Compound  Space group  Case  Method  Mean transverse strain [%]
Hf8NiPd  P4/mmm  -1% uniaxial strain along [110]  r²SCAN  0.383
Al₂InScN₄  P3m1  under uniaxial strain of -3% in the [0001] direction  GGA-PBEsol  0.953
3R-AlCuO₂  -  under uniaxial strain of +1% in the [0001] direction  HSE  -0.213
rutile VO2  P42/mnm  +3% uniaxial strain along [110]  r²SCAN  -0.350
LuCoGa5  P4/mmm  +1.6% uniaxial strain along [110]  r²SCAN  -0.446
Tl₃SeO₄F  I4/mcm  under uniaxial strain of -1.2% in the [001] direction  r²SCAN  0.501
Y4Rh2Co2BC  I4/mmm  -0.5% uniaxial strain along [001]  GGA-PBEsol  0.112
CoUP₂  P4/nmm  under uniaxial strain of +2% in the [001] direction  GGA-PBEsol  -0.642
AgRaSF  P4/nmm  under uniaxial strain of -1.5% in the [001] direction  HSE  0.512
Sr4Li3AgTe4F4  I-42m  -3% uniaxial strain along [110]  r²SCAN  0.865
phenacite-type Zn₂GeO₄  -  under uniaxial strain of -1% in the [0001] direction  HSE  0.327
W₂N₃  P6₃/mmc  under uniaxial strain of +2.4% in the [0001] direction  r2SCAN+D3(BJ)  -0.045
Al₃Co  P6₃/mmc  under uniaxial strain of +0.75% in the [0001] direction  r²SCAN  -0.076
Pt₂SnS₂Se₄  P3m1  under uniaxial strain of +2.4% in the [1-100] direction  r2SCAN+D3(BJ)  -1.017
GaZn₂Cu₅  I4/mmm  under uniaxial strain of +3.6% in the [110] direction  r²SCAN  -1.466
CaNiSi2  P63/mmc  +2% uniaxial strain along [0001]  r²SCAN  -0.231